Calculated properties

- Ti(CH3CH(CH3)O)2 adsorbed on Si-terminated C49-TiSi2(021) (axes a < c < b): rev-vdW-DF2 (remark: the surface itself rearranges) shortest bond from adsorbate Ti to surface Si 2.51 Å, shortest bond from adsorbate Ti to surface Ti 3.05 Å, shortest bond from adsorbate O to surface Ti 2.02 Å, C-C bond length within the adsorbate 1.52 Å, longest Ti-O bond length within the adsorbate 1.96 Å, longest C-O bond length within the adsorbate 1.47 Å
- Ti(OMe)4 adsorbed on bare Si(100), with buckled dimers (p(2×2)), molecular adsorption, coverage 0.85 nm⁻²: r²SCAN+rVV10 shortest bond from adsorbate Ti to surface Si 2.91 Å, shortest bond from adsorbate O to surface Si 1.78 Å, largest change in Ti-O bond length on adsorption 0.282 Å, largest change in C-O bond length on adsorption 0.044 Å